Calculated properties

## NaLi2AgHfS4 (P-42m, tetragonal)
hybrid DFT (HSE06) results
remark: doubtful: it includes the strain energy of another functional's geometry
mixing energy relative to NaAg3HfS4 and NaLi3HfS4 in the P-43m structure: -7.787 meV atom⁻¹